formula & symmetry & theory & volumetric mass density [g/cm^3] & energy above the convex hull of competing phases [meV atom⁻¹] & cohesive energy per atom [eV/atom] & DOS at EF [per eV per atom] \\
\hline
Nb3MoInB4 & Immm, No. 71 & r2SCAN+rVV10 & 7.77 & 40 & 6.68 & 0.35 \\